First-principles data

CrBaS2 (No. 129), (100)-oriented surface, 11.4 Å thick film by DFT (r2SCAN) => workfunction 3.38 eV
Cu2I3 (No. 9), (010)-oriented surface, 12.3 Å thick film by r2SCAN+SOC => density of states N(E) averaged over approximately E_F ± 0.2 eV 0.845 states/eV per atom